According to binary-encounter-Bethe (BEB) theory on G0W0 levels//ωB97X-D3(BJ), gaseous FeI2(CO)4 (name: tetracarbonyldiiodoiron) (remark: not checked against measurements) has a peak total electron-impact ionisation cross-section of 25.2 Å² and an electron energy at which the ionization cross section peaks of 78 eV.
At the PBEsol ΔSCF on r²SCAN+rVV10 geometries level, an O atom (bonded to H and C; accepting an H bond from O, donating an H bond to O) of intact adsorbed hexafluoroacetylacetone (enol) on hydroxylated (-111) facet of m-HfO2 bearing 2.3 terminal and 2.3 bridging OH groups plus 2.3 adsorbed H2O per nm² (surface coverage 0.76 nm⁻²) (remark: its lab check passed, but had no case like this; at best metastable, as a reacted form is lower; a bond of the surface opens) shows an E_B(O 1s) (adsorbate-free surface E_vac = 0, calibrated to one experimental line) of 537.58 eV and an O 1s relative binding energy (substrate line set to zero) of 2.69 eV.
At the r²SCAN+rVV10 level, non-polar orthorhombic (Pbcn) HfO2 with Sr on 6.25% of the cation sites and Ta on 12.5% of the cation sites (stress-free, one quasi-random Hf26Ta4Sr2O64 cell) (remark: not checked against measurements) shows an energy above the polar orthorhombic phase (Pca2_1) of 23.9 meV per formula unit.
At the r²SCAN+rVV10 level, the etch step (*Ge)(*Si)(*SiF)GeF + HF(g) → (*Ge)(*Si)GeF2 + *SiHF (HF breaking the Ge-Si dimer bond) on (100)-oriented Si0.5Ge0.5 with a 2×1 surface whose dimer atoms each carry one F (initial Ge coordination: F 1.75, Si 2.40, Si 2.47, Ge 2.44 Å, 2.47 Å bond broken, cell area 1.22 nm²) (remark: this method missed its lab check on barriers; one random arrangement of the alloy) shows an E_act (adsorbed reactants → TS) of 1.69 eV, a TS energy relative to isolated reactants of 1.09 eV and a reverse barrier height of 1.98 eV.
At the PBEsol ΔSCF on HSE06 geometries level, an O atom (bonded to 3 Al at 1.74 to 1.92 Å; 2.2 Å from the defect's centre; 5.0 Å into the amorphous Al2O3 from the interface at the Si face (0001) of 4H-SiC) at an O vacancy (charge +2; 5.3 Å into the amorphous Al2O3 from the interface at the C face (000-1) of 4H-SiC) in a stack of Al2O3 on (0001)-oriented SiC (4H polytype) (remark: atoms' shifts narrowly missed their lab check; one small model of the interface; includes a wider rearrangement of the stack; not converged with the cell's size) shows an O 1s BE shift (reference: mean peak position inside the amorphous Al2O3, defect absent) of 0.93 eV and an initial-state (IS) core-level shift ΔE_IS of O 1s, with the mean binding energy inside the defect-free amorphous Al2O3 taken as zero of 0.99 eV.
According to ωB97M-V/SMD//B3LYP-D4 with no outer waters, [Pd(HSO4)(H2O)3]+ (solvent: water) (square planar, singlet, ligand bound by 1 sulfuryl O, protonated at sulfuryl O; ligand, in any protonation state: sulfate) has a HOMO energy level (E_HOMO) of -10.830 eV, a LUMO energy (may be a diffuse state) of -1.076 eV, a ΔG_solv (implicit solvent) of -416.9 kJ/mol and a μ about the COM of 18.80 D.
At the r²SCAN level, an O atom (bonded to 2 In and 2 Zn; 2.91 Å from the defect) at an O vacancy holding two H (charge +2; as one H on metal and a hydroxyl; the missing O was bonded to 3 In; nearest metals In at 2.0 Å, In at 2.1 Å, In at 2.3 Å, Zn at 3.4 Å and In at 3.6 Å) in indium zinc oxide (amorphous, 5 In per 1 Zn) (remark: not checked against measurements; a learned potential made the glass; without the cell's charged background, about 0.2 eV higher per unit of positive charge; with the core hole its sign may differ) shows an O 1s BE shift (initial state only) vs. mean O BE of the defect-free film of 0.13 eV and a change in the atom's initial-state O 1s binding energy on introducing the defect of 0.38 eV.
According to LAK on r²SCAN geometries, a Zn atom (bonded to 4 O; 3.89 Å from the defect) at an O vacancy with one H 2.2 Å away (charge -1; as H on metal; the missing O was bonded to 2 Ga and 2 Zn; the metals nearest to the vacant site are Ga at 1.4 Å, Ga at 1.6 Å, Zn at 2.1 Å, Zn at 2.6 Å and Zn at 2.7 Å) in gallium zinc oxide (amorphous, 1 Ga per 1 Zn) (remark: such values missed their lab check; a learned potential made the glass; metals trap two of the electrons) has an electric quadrupole interaction constant C_Q(⁶⁷Zn) of 35.5 MHz.
At the rev-vdW-DF2 level, Ru(Me-amd)2(CO)2 adsorbed on Ru(0001) precovered with 5.7 NH per nm² (1.59 nm² cell, Me-amd: N,N'-dimethylacetamidinate) (remark: this method missed its lab check on clean surfaces) shows a surface binding energy of the adsorbate, E_b (negative if bound) of -3.36 eV and a weakening of adsorption relative to the clean surface (positive if weaker) of 1.36 eV.
At the DD-PBE0 on HSE06 geometries level, a complex of sulfur replacing nitrogen and a vacant aluminum site in w-AlN (charge 0, spin 1, about Cs symmetry, nucleus: Al with 4 N at 1.87 to 1.89 Å, 1.88 Å from the atom with the most spin, mean of 2 alike) (remark: the isotropic part lacks core polarization) shows an isotropic component of the aluminum-27 hyperfine interaction of -14.0 MHz and a ²⁷Al anisotropic hyperfine constant b (A∥ = a + 2b) of 0.65 MHz.
According to rev-vdW-DF2, a bilayer of GaSe-type Ga2SSe (Se-Ga-Ga-S from the bottom) on HfS2 in AbC AbbA stacking (registry given bottom first, anions in caps, strained to a shared lattice constant a) (remark: not checked against measurements) has an absolute VBM position (referenced to the vacuum above) of -6.274 eV and a CBM vs. vacuum (top surface) of -5.510 eV.
According to HSE06, a complex of indium replacing gallium and a vacant gallium site in β-Ga2O3 (charge -2, spin 1/2, on the Ga site with 4 O at a mean 1.84 Å and the Ga site with 6 O at a mean 2.00 Å, about Cs symmetry, nucleus: Ga with 4 O at 1.83 to 1.87 Å, 4.29 Å from the atom with the most spin) (remark: the isotropic part lacks core polarization) has a ⁶⁹Ga A-tensor eigenvalue of least magnitude of -3.40 MHz, a ⁶⁹Ga principal hyperfine coupling constant (second largest in magnitude) of -4.51 MHz and a largest-magnitude principal value of the ⁶⁹Ga hyperfine tensor of -4.55 MHz.
According to rev-vdW-DF2, the decomposition P(CH3)2* → PCH3* + CH3* on θ-CuAl2(101) with Al/Cu termination (remark: this method missed its lab check; the surface itself rearranges) has an activation barrier relative to the adsorbed reactant of 1.52 eV.
At the DD-PBE0 on HSE06 geometries level, a complex of magnesium replacing indium and nitrogen replacing oxygen in bixbyite In2O3 in Ia-3, no. 206 (charge +1, spin 1/2, on the In site with 6 O at a mean 2.19 Å, about C1 symmetry, nucleus: In with 5 O at 2.16 to 2.20 Å and 1 N at 2.27 Å, 2.27 Å from the atom with the most spin) shows a C_Q(¹¹⁵In) of 127 MHz and a Voronoi spin population of the atom of -0.001 electrons.
According to rev-vdW-DF2, Al(C2H5)2Cl on the Al-terminated (110) surface of D0₂₃ ZrAl3 (remark: this method missed its lab check; some starts fell apart, so it may be short-lived) has a surface binding energy of the adsorbate, E_b (negative if bound) of -1.64 eV and a formation energy ΔE_f with respect to solid aluminum and gaseous CH4, HCl and H2 of 0.09 eV.
At the r²SCAN level, an In atom (neighbours O at 2.05, 2.09, 2.18, 2.29 and 2.34 Å; nearest metal In at 3.20 Å; 2.47 Å from the defect) at an O vacancy (charge +2; the missing O was bonded to 4 In and 1 Zn; nearest metals In at 2.3 Å, In at 2.3 Å, Zn at 2.4 Å, In at 2.4 Å and In at 2.5 Å) in indium zinc oxide (amorphous, 2 In per 1 Zn) (remark: not checked against measurements; a learned potential made the glass; without the cell's charged background, about 0.2 eV higher per unit of positive charge; with the core hole its sign may differ) shows an In 1s BE shift (initial state only) vs. mean In BE of the defect-free film of 0.78 eV and a change in the atom's initial-state In 1s binding energy on introducing the defect of 0.90 eV.
According to r²SCAN on HSE06 geometries, N on B's site next to a vacancy of B in h-BN in P63/mmc (at the measured lattice, charge -2, spin 1/2, about C1 symmetry, nucleus: B with 3 N at 1.43 to 1.47 Å, 2.46 Å from the atom with the most spin) has a C_Q(¹¹B) of 3.49 MHz and a Voronoi spin population of the atom of 0.006 electrons.
According to rev-vdW-DF2, Rh(hfac)(CO)2 adsorbed on Rh(100) (hfac: hexafluoroacetylacetonate) has a shortest bond from adsorbate Rh to surface Rh of 2.69 Å, a shortest adsorbate-to-substrate C–Rh bond distance of 1.95 Å, a shortest adsorbate-to-substrate O–Rh bond distance of 2.07 Å, a length of the Rh–C bond in the adsorbed state of 2.03 Å, a r_max(C–O), adsorbate-internal bonds of 1.36 Å and a r_max(Rh–O), adsorbate-internal bonds of 2.23 Å.
According to PBE0-D3(BJ)/SMD//B3LYP-D4, hydrolytic cleavage of the B–N bond of the BN cluster B(NH2)2-NHB(NH2)2 in aqueous solution, aided by H3PO4 (plus 3 explicit H2O, etchant conc. 1 M, proceeding associatively) (remark: this method missed its lab check) has a Gibbs free energy of association of the separated reactants into the reactant complex at 25 °C of -10.1 kJ/mol, a first transition-state free energy with respect to infinitely separated reactants (boron–oxygen bond formation and hydrogen transfer, 25 °C) of 21.4 kJ/mol, a Gibbs free energy at 25 °C of adduct intermediate Int1 referenced to the infinitely separated reactants of -27.3 kJ/mol, a relative free energy of the second transition structure (H transfer) at 25 °C, with the sum of the isolated reactants set to zero of -28.7 kJ/mol, a G_rel of intermediate 2 (adduct, 25 °C, reference: reactants at infinite separation) of -61.0 kJ/mol and a ΔG(separated reactants → H-transfer TS3) at 25 °C of -53.6 kJ/mol.
At the r²SCAN ΔSCF on r²SCAN+rVV10 geometries level, a Sn atom (in C4H12N2Sn; bonded to 2 N, and to 2 O of the surface) of the adsorbed product of the step O-H* + O-Sn(NMe2)3* → (O)2Sn(NMe2)2* + HNMe2 (earlier: Sn(NMe2)4 binds at O-H and loses NMe2 as HNMe2) on hydroxylated rutile SnO2(110) (OH_t 4.7 nm⁻², OH_br 4.7 nm⁻²) (surface coverage 0.78 nm⁻²) (remark: not checked against measurements; the product may have lower forms) shows a chemical shift of the Sn 3d5/2 binding energy relative to Sn bonded to 4 N in gaseous Sn(NMe2)4 of 0.79 eV, an initial-state part of the Sn 3d5/2 shift (relative to Sn bonded to 4 N in gaseous Sn(NMe2)4) of 1.62 eV and a final-state (screening) part of the Sn 3d5/2 shift (relative to Sn bonded to 4 N in gaseous Sn(NMe2)4) of -0.83 eV.
According to PBE0-D3(BJ)//ωB97X-D3(BJ), the product complex for the gas-phase ligand-exchange reaction NbHF4 + AlH3 → NbH2F3 + AlH2F (multiplicity = 1) (remark: not checked against measurements) has a relative enthalpy ΔH at 298 K (isolated reactants taken as zero) of -164.8 kJ/mol.
According to HSE06-D3(BJ)//r²SCAN+rVV10, the etch step (*O)Si(OH)3 + H2O(g) → *OH + Si(OH)4(g) (H2O breaking the last Si-O back bond, with a neighbouring group of the surface as the proton's relay; once the site has reacted with 2 H2O) on α-quartz SiO2 (10-10) slab, vicinal silanol coverage 7.6 nm⁻² (1.31 nm² supercell) has a lowest unoccupied eigenvalue of the reacted slab, referenced to the vacuum level, with no gas-phase products present of -2.05 eV.
At the TASK on r²SCAN geometries level, V-doped β-Ga2O3 (C2/m, 1.67% of Ga sites substituted, 6.3×10²⁰ cm⁻³) (periodic supercell, dopant charge state q = 0, site next to 6 O, undoped r2SCAN cell parameters, SOC not included) (remark: not checked against measurements) shows a calculated mean position of the second-lowest majority-spin-channel impurity band within the gap with respect to the valence-band top of 2.64 eV, a calculated E − E_V at the bottom of the second-lowest majority-spin in-gap impurity band of 2.64 eV, a calculated top of the second-lowest in-gap impurity band (majority spin) vs. VBM of 2.65 eV, a filled fraction of the second-lowest in-gap impurity band (majority spin) of 100 %, a V-projected weight of the second-lowest majority-spin impurity band within the bandgap of 86 % and a projection of the second-lowest majority-spin in-gap impurity band onto the atoms adjacent to V of 9 %.
According to LAK on r²SCAN geometries, an O atom (bonded to 4 In; 3.51 Å from the defect) at an O vacancy (charge +2; the missing O was bonded to 1 In and 2 Ga; nearest metals Ga at 1.7 Å, Ga at 2.2 Å, In at 2.3 Å, Zn at 3.1 Å and In at 3.3 Å) in amorphous multicomponent oxide with In, Ga and Zn cations in a mole ratio of 2:1:1 (remark: such values missed their lab check; a learned potential made the glass; includes a lasting rearrangement of the glass) has a C_Q(¹⁷O) of 2.27 MHz.